Simulation summary

- reaction Al(dmap)(CH3)* → Al(dmap)* + CH3* on Al/Cu-terminated η2-CuAl(001) (axes b < c < a), dmap: 1-dimethylamino-2-propoxide: harmonic transition-state theory on rev-vdW-DF2 (remark: this method missed its lab check on barriers; the barrier may be too low, as DFT didn't follow the whole path) log10 of the forward rate constant in s⁻¹ at 200 °C 4.2, log10 of the forward rate constant in s⁻¹ at 300 °C 5.8, log10 of the forward rate constant in s⁻¹ at 400 °C 6.8, log10(k_rev/s⁻¹) at 300 °C, per site at unit coverages 4.7
- zincite (ZnO), Na_Zn–Na_Zn, charge -1, spin 1/2, about Cs symmetry, nucleus: O with 2 Zn at 1.98 Å and 2 Na at 2.25 to 2.27 Å, with the most spin: HSE06 ¹⁷O A_iso -45.5 MHz, ¹⁷O anisotropic HFCC A_aniso (A∥ = A_iso + 2A_aniso) -127 MHz, ¹⁷O nuclear quadrupole coupling e²Qq/h -14.9 MHz, EFG asymmetry parameter η 0.32, local spin population from Voronoi analysis 0.869 electrons, net s-electron spin within the atom's projector augmented-wave sphere 0.012 electrons
- silicon (100) (clean p(2×2) buckled-dimer starting surface, added chlorine coverage 10.2 nm⁻²), one impact of a neutral 50 eV Ar atom, normal incidence, aimed at a point 0.1 Å from the middle of the widest gap between the top atoms, trajectory passing 0.29 Å from Cl 1.1 Å below the top and 0.60 Å from Si 3.0 Å below the top, slab at 0 K: r2SCAN molecular dynamics (remark: not checked against measurements; the slab is thin for this impact; one trajectory, not a mean) final kinetic energy of the scattered Ar atom 0.27 eV, kinetic energy of reflected argon normalised to its impact energy (E/E0) 0.5 %, polar exit angle θf of scattered Ar, measured from the normal 21 deg, scattering angle θ of reflected argon (from the direction of incidence) 159 deg
- tetragonal VAl3 (#139), cleavage fracture on (100) planes, D0₂₂ structure, separation between atomic planes 1.87 Å apart, both new surfaces V+Al-terminated: r²SCAN (remark: r2SCAN probably overstates the clean faces' magnetism) cleavage stress σ at an opening of 0.15 Å (unrelaxed) 14.2 GPa, cleavage stress σ at an opening of 0.3 Å (unrelaxed) 23.6 GPa, cleavage stress σ at an opening of 0.45 Å (unrelaxed) 29.0 GPa, cleavage stress σ at an opening of 0.49 Å (unrelaxed) 29.0 GPa, cleavage stress σ at an opening of 0.6 Å (unrelaxed) 28.0 GPa, cleavage stress σ at an opening of 0.8 Å (unrelaxed) 23.6 GPa
- clean β-Ga2O3(010) surface, Cl atom (bonded to Hf; Cl-Hf 2.36 Å) of intact adsorbed HfCl4, 0.73 nm⁻² coverage: PBEsol ΔSCF on r2SCAN+rVV10 geometries (remark: not checked against measurements; the surface is metastable, as it has a lower form; at best metastable, as a reacted form is lower; a bond of the surface opens) ΔBE(Cl 2p3/2) vs. Cl bonded to Hf in HfCl4(g) -2.01 eV
- amorphous 3:1:1 indium-gallium-zinc oxide, O atom (bonded to 3 In and 1 Zn; 3.45 Å from the defect) at an O vacancy (charge +2; the missing O was bonded to 3 In; nearest metals In at 2.4 Å, In at 2.5 Å, In at 3.0 Å, Zn at 3.1 Å and In at 3.2 Å): LAK on r2SCAN geometries (remark: such values missed their lab check; a learned potential made the glass) oxygen-17 quadrupolar coupling C_Q -2.01 MHz
- loss of one Cl atom from adsorbed RhCl3 to the Rh(111) surface, leaving RhCl2* and Cl*, at an oxygen precoverage of 9.9 atoms per nm², slab cell with a surface area of 1.01 nm²: harmonic transition-state theory on r2SCAN+rVV10//rev-vdW-DF2 (remark: the same calculation in rev-vdW-DF2 missed its lab check on clean surfaces' barriers; the layer rearranges into a higher form than its reference, and a lower one may exist; the search may have missed a lower arrangement of the layer; the slab's lower magnetic state isn't used) log10 of the forward rate constant in s⁻¹ at 200 °C 6.2, log10 of the forward rate constant in s⁻¹ at 300 °C 7.4, log10 of the forward rate constant in s⁻¹ at 400 °C 8.3, log10(k_rev/s⁻¹) at 300 °C, per site at unit coverages 9.4, base-10 logarithm of the reaction probability per incident gas molecule at 300 °C, if not blocked by the layer 0.0
- H-covered Ge(111) with one adatom bound to each topmost Ge, etch step (*Ge)SiCl3 + HF(g) + H2O(g) → *GeH + H2O(g) + SiCl3F(g) (HF breaking the last Si-Ge back bond, with H2O as the proton's relay), A_cell = 1.25 nm²: RPBE//r2SCAN+rVV10 (remark: not checked against measurements) co-adsorption energy of the two reactant molecules (negative if bound) -0.26 eV, overall reaction energy (isolated reactants to isolated products) -1.26 eV, ΔE_rxn from isolated reactants to adsorbed products (before desorption) -1.06 eV, total desorption energy of the two gaseous products -0.20 eV
- proton bound to O at the 180° domain wall on (110) in tetragonal PbTiO3, film lattice parameters a and b pinned to SrTiO3, defect charge +1, on site (0.5, 0.5, 0) of the non-polar prototype cell, one defect in every 91 Å² of wall plane: r2SCAN+rVV10 (remark: not checked against measurements; uncorrected for its images' field, which can attract the wall) binding energy between defect and domain wall, Eb > 0 for attraction 0.176 eV, absolute value of the defect energy difference between the two domains 0.001 eV
- cubic PtAl (#198), suspended (100)-oriented film, 0.73 nm in thickness,, thickness 6 atomic layers, each face terminated by Al and Pt and cut 0.92 Å above the subsurface Al/Pt layer, ordered F adatoms on the top face only, areal density 4.2 nm⁻²: RPBE on rescaled r2SCAN geometries (remark: not checked against measurements) E_ads per F atom (vs. ½ F2, negative = exothermic, ZPE excluded) -3.76 eV
- LaCl3 (bulk) (P63/m), etch reaction LaCl3(s) + 2 H2(g) → LaH2Cl(g) + 2 HCl(g): r2SCAN+rVV10 net reaction energy per atom removed 8.49 eV
- Ga7AlAs8 (F-43m), Sn on As's site, an ordered alloy, on the 16e site with 4 Ga neighbours at a mean 2.46 Å: r²SCAN Bader charge of the Sn atom in charge state 0 -0.07 e, Bader charge of the Sn atom in charge state -1 -0.11 e